First-principles data

Formula & Space group & Theory & Remark & Result & experiment \\
\hline
SnP2N4 & Cmm2 & r2SCAN & - & max. phonon frequency 1298 1/cm; ω$_{LO}$,max at Γ 1298 1/cm; ⟨ω$_{ph}$⟩ 554 1/cm; θ$_D$ (from mean phonon frequency) 1064 K; width of the largest phonon bandgap 76 1/cm; zero-point energy (ZPE) 103.1 meV atom⁻¹ & - \\
Ca$_2$AlMoO$_6$ & P2$_1$/c & r2SCAN+U & - & max. phonon frequency 826 1/cm; ⟨ω$_{ph}$⟩ 371 1/cm; θ$_D$ (from mean phonon frequency) 712 K; width of the largest phonon bandgap 58 1/cm; zero-point energy (ZPE) 69.0 meV atom⁻¹; specific isochoric heat capacity c$_v$ at T = 298 K 0.631 J/(g K) & - \\
CuCoF$_7$ & Imma & r2SCAN+U & - & max. phonon frequency 815 1/cm; ω$_{LO}$,max at Γ 807 1/cm; ⟨ω$_{ph}$⟩ 311 1/cm; θ$_D$ (from mean phonon frequency) 596 K; width of the largest phonon bandgap 149 1/cm; zero-point energy (ZPE) 57.8 meV atom⁻¹ & - \\
weberite-type Gd$_3$NbO$_7$ & C222$_1$ & r2SCAN & - & max. phonon frequency 842 1/cm; ω$_{LO}$,max at Γ 842 1/cm; ⟨ω$_{ph}$⟩ 314 1/cm; θ$_D$ (from mean phonon frequency) 603 K; width of the largest phonon bandgap 36 1/cm; zero-point energy (ZPE) 58.5 meV atom⁻¹ & - \\
columbite MnNb$_2$O$_6$ & - & r2SCAN+U & - & max. phonon frequency 864 1/cm; ⟨ω$_{ph}$⟩ 368 1/cm; θ$_D$ (from mean phonon frequency) 706 K; width of the largest phonon bandgap 0 1/cm; zero-point energy (ZPE) 68.5 meV atom⁻¹; specific isochoric heat capacity c$_v$ at T = 298 K 0.505 J/(g K) & - \\
SnSO$_4$ & Pnma & r2SCAN+rVV10 & - & max. phonon frequency 1245 1/cm; ω$_{LO}$,max at Γ 1245 1/cm; ⟨ω$_{ph}$⟩ 455 1/cm; θ$_D$ (from mean phonon frequency) 873 K; width of the largest phonon bandgap 311 1/cm; zero-point energy (ZPE) 84.6 meV atom⁻¹ & - \\
columbite-type ZnV$_2$O$_6$ & - & r2SCAN & - & max. phonon frequency 932 1/cm; ⟨ω$_{ph}$⟩ 400 1/cm; θ$_D$ (from mean phonon frequency) 768 K; width of the largest phonon bandgap 0 1/cm; zero-point energy (ZPE) 74.5 meV atom⁻¹; specific isochoric heat capacity c$_v$ at T = 298 K 0.620 J/(g K) & - \\
SrNb$_2$F$_{11}$ & Ibam & r2SCAN & has imaginary modes; may be too low, without LO-TO splitting & max. phonon frequency 678 1/cm & - \\
Ca$_5$Al$_2$Si$_2$N$_8$ & Pbcn & r2SCAN & - & max. phonon frequency 992 1/cm; ω$_{LO}$,max at Γ 992 1/cm; ⟨ω$_{ph}$⟩ 421 1/cm; θ$_D$ (from mean phonon frequency) 808 K; width of the largest phonon bandgap 32 1/cm; zero-point energy (ZPE) 78.4 meV atom⁻¹ & - \\
Cu$_3$ScS$_3$ & R-3 & r2SCAN & - & max. phonon frequency 355 1/cm; ω$_{LO}$,max at Γ 340 1/cm; ⟨ω$_{ph}$⟩ 184 1/cm; θ$_D$ (from mean phonon frequency) 353 K; width of the largest phonon bandgap 31 1/cm; zero-point energy (ZPE) 34.3 meV atom⁻¹ & - \\
InWO$_2$ & C2/m & r2SCAN+U & may be too low, without LO-TO splitting & max. phonon frequency 511 1/cm & - \\
mixed-valence perovskite CsAuI$_3$ & - & r2SCAN+rVV10 & - & max. phonon frequency 193 1/cm; ω$_{LO}$,max at Γ 193 1/cm; ⟨ω$_{ph}$⟩ 68 1/cm; θ$_D$ (from mean phonon frequency) 131 K; width of the largest phonon bandgap 19 1/cm; zero-point energy (ZPE) 12.7 meV atom⁻¹ & - \\
BaZr(BO$_3$)$_2$ & R-3c & r2SCAN & - & max. phonon frequency 1400 1/cm; ω$_{LO}$,max at Γ 1400 1/cm; ⟨ω$_{ph}$⟩ 496 1/cm; θ$_D$ (from mean phonon frequency) 952 K; width of the largest phonon bandgap 232 1/cm; zero-point energy (ZPE) 92.3 meV atom⁻¹ & - \\
Cu$_7$Si & Fm-3m & r2SCAN & - & max. phonon frequency 287 1/cm; ⟨ω$_{ph}$⟩ 177 1/cm; θ$_D$ (from mean phonon frequency) 340 K; width of the largest phonon bandgap 0 1/cm; zero-point energy (ZPE) 32.9 meV atom⁻¹; specific isochoric heat capacity c$_v$ at T = 298 K 0.395 J/(g K) & - \\
TcC$_3$O$_3$Cl & I-43m & r2SCAN+rVV10 & - & max. phonon frequency 2119 1/cm; ⟨ω$_{ph}$⟩ 528 1/cm; θ$_D$ (from mean phonon frequency) 1012 K; width of the largest phonon bandgap 1287 1/cm; zero-point energy (ZPE) 98.1 meV atom⁻¹; specific isochoric heat capacity c$_v$ at T = 298 K 0.639 J/(g K) & - \\
L21 Ru$_2$MnGa & - & r2SCAN & - & max. phonon frequency 286 1/cm; ⟨ω$_{ph}$⟩ 198 1/cm; θ$_D$ (from mean phonon frequency) 380 K; width of the largest phonon bandgap 0 1/cm; zero-point energy (ZPE) 36.8 meV atom⁻¹; specific isochoric heat capacity c$_v$ at T = 298 K 0.282 J/(g K) & - \\
ScGaCr2O6 & R3 & r2SCAN+U & - & max. phonon frequency 704 1/cm; ω$_{LO}$,max at Γ 697 1/cm; ⟨ω$_{ph}$⟩ 399 1/cm; θ$_D$ (from mean phonon frequency) 766 K; width of the largest phonon bandgap 21 1/cm; zero-point energy (ZPE) 74.3 meV atom⁻¹ & - \\
Fr$_2$TlF$_3$ & Cmcm & r2SCAN & - & max. phonon frequency 354 1/cm; ω$_{LO}$,max at Γ 352 1/cm; ⟨ω$_{ph}$⟩ 101 1/cm; θ$_D$ (from mean phonon frequency) 193 K; width of the largest phonon bandgap 8 1/cm; zero-point energy (ZPE) 18.7 meV atom⁻¹ & - \\
NaCl-type LiH & - & r2SCAN & - & max. phonon frequency 1126 1/cm; ω$_{LO}$,max at Γ 1125 1/cm; ⟨ω$_{ph}$⟩ 617 1/cm; θ$_D$ (from mean phonon frequency) 1183 K; width of the largest phonon bandgap 73 1/cm; zero-point energy (ZPE) 114.7 meV atom⁻¹ & zone-centre LO phonon 1129 cm⁻¹ (6Li isotope, infrared reflectivity), Debye temperature 953 K (0 to 300 K, calorimetric, 7Li isotope, average over 0-300 K) \\
LaCu$_2$O$_4$ & C2/c & r2SCAN & - & max. phonon frequency 624 1/cm; ω$_{LO}$,max at Γ 621 1/cm; ⟨ω$_{ph}$⟩ 326 1/cm; θ$_D$ (from mean phonon frequency) 624 K; width of the largest phonon bandgap 0 1/cm; zero-point energy (ZPE) 60.5 meV atom⁻¹ & - \\
NaCu(SO$_4$)F & C2/c & r2SCAN & - & max. phonon frequency 1220 1/cm; ω$_{LO}$,max at Γ 1220 1/cm; ⟨ω$_{ph}$⟩ 422 1/cm; θ$_D$ (from mean phonon frequency) 809 K; width of the largest phonon bandgap 307 1/cm; zero-point energy (ZPE) 78.5 meV atom⁻¹ & - \\
Sr$_2$YOsO$_6$ & P2$_1$/c & r2SCAN & - & max. phonon frequency 784 1/cm; ⟨ω$_{ph}$⟩ 307 1/cm; θ$_D$ (from mean phonon frequency) 589 K; width of the largest phonon bandgap 113 1/cm; zero-point energy (ZPE) 57.1 meV atom⁻¹; specific isochoric heat capacity c$_v$ at T = 298 K 0.367 J/(g K) & - \\
RuAl$_2$ & I4/mmm & r2SCAN & may be too low, without LO-TO splitting & max. phonon frequency 467 1/cm & - \\
ZrSi$_2$ & Pnma & r2SCAN & - & max. phonon frequency 401 1/cm; ⟨ω$_{ph}$⟩ 253 1/cm; θ$_D$ (from mean phonon frequency) 486 K; width of the largest phonon bandgap 17 1/cm; zero-point energy (ZPE) 47.1 meV atom⁻¹; specific isochoric heat capacity c$_v$ at T = 298 K 0.444 J/(g K) & ZrSi2 (Cmcm): Debye temperature 678 K \\
Ba2NiUO6 & Fm-3m & r2SCAN+U & - & max. phonon frequency 740 1/cm; ⟨ω$_{ph}$⟩ 268 1/cm; θ$_D$ (from mean phonon frequency) 515 K; width of the largest phonon bandgap 57 1/cm; zero-point energy (ZPE) 49.9 meV atom⁻¹; specific isochoric heat capacity c$_v$ at T = 298 K 0.316 J/(g K) & - \\
Ni$_8$Ge & I4/mmm & r2SCAN & - & max. phonon frequency 297 1/cm; ⟨ω$_{ph}$⟩ 202 1/cm; θ$_D$ (from mean phonon frequency) 387 K; width of the largest phonon bandgap 0 1/cm; zero-point energy (ZPE) 37.5 meV atom⁻¹; specific isochoric heat capacity c$_v$ at T = 298 K 0.381 J/(g K) & - \\
BaBi$_2$O$_6$ & Fddd & r2SCAN & - & max. phonon frequency 600 1/cm; ⟨ω$_{ph}$⟩ 303 1/cm; θ$_D$ (from mean phonon frequency) 581 K; width of the largest phonon bandgap 71 1/cm; zero-point energy (ZPE) 56.3 meV atom⁻¹; specific isochoric heat capacity c$_v$ at T = 298 K 0.279 J/(g K) & - \\
PbZr$_3$O$_4$F$_6$ & Fm-3m & r2SCAN & - & max. phonon frequency 675 1/cm; ⟨ω$_{ph}$⟩ 316 1/cm; θ$_D$ (from mean phonon frequency) 606 K; width of the largest phonon bandgap 33 1/cm; zero-point energy (ZPE) 58.8 meV atom⁻¹; specific isochoric heat capacity c$_v$ at T = 298 K 0.428 J/(g K) & - \\
Rb$_2$WO$_4$ & C2/m & r2SCAN & - & max. phonon frequency 939 1/cm; ⟨ω$_{ph}$⟩ 291 1/cm; θ$_D$ (from mean phonon frequency) 559 K; width of the largest phonon bandgap 465 1/cm; zero-point energy (ZPE) 54.2 meV atom⁻¹; specific isochoric heat capacity c$_v$ at T = 298 K 0.338 J/(g K) & - \\
NiMnFeS$_3$ & P2$_1$/m & r2SCAN+rVV10 & may be too low, without LO-TO splitting & max. phonon frequency 385 1/cm & - \\
KNiPS$_4$ & P4$_2$/mnm & r2SCAN+rVV10 & - & max. phonon frequency 623 1/cm; ⟨ω$_{ph}$⟩ 248 1/cm; θ$_D$ (from mean phonon frequency) 476 K; width of the largest phonon bandgap 113 1/cm; zero-point energy (ZPE) 46.1 meV atom⁻¹; specific isochoric heat capacity c$_v$ at T = 298 K 0.584 J/(g K) & - \\
ZnGa$_2$O$_4$ & Imma & r2SCAN & - & max. phonon frequency 725 1/cm; ⟨ω$_{ph}$⟩ 365 1/cm; θ$_D$ (from mean phonon frequency) 700 K; width of the largest phonon bandgap 0 1/cm; zero-point energy (ZPE) 67.8 meV atom⁻¹; specific isochoric heat capacity c$_v$ at T = 298 K 0.494 J/(g K) & - \\